rev-vdW-DF2 predicts that Al(CH3)Cl adsorbed on Cu(111) (remark: this method missed its lab check) has an energy of formation from Al(s), CH4(g), HCl(g) and H2(g) of -1.42 eV. RPBE//rev-vdW-DF2 predicts that AlClF2* → AlClF* + F* on the Al-terminated Al3Ta(110) surface (remark: this method puts whole depositions too far uphill) has a Δ_rE for separately adsorbed species of 0.73 eV.